Calculated properties

We ran RPBE//r²SCAN+rVV10 on the reaction O-SnMe3* + H2O → O-SnMe2(OH)* + CH4 (co-reactant's ligand exchange; following O-H* + SnMe4 → O-SnMe3* + CH4; the grafted Sn is bonded to one O of the surface) on α-cristobalite SiO<sub>2</sub>(101) with a single-silanol density of 4.9 nm⁻² (periodic cell with a 1.63 nm² cross section) (remark: r2SCAN+rVV10 missed its lab check on barriers) and found that its ΔE‡ relative to the adsorbed reactants is 1.43 eV, its energy of the activated complex with the isolated reactants taken as zero is 1.14 eV and its reverse barrier from the adsorbed products is 1.94 eV.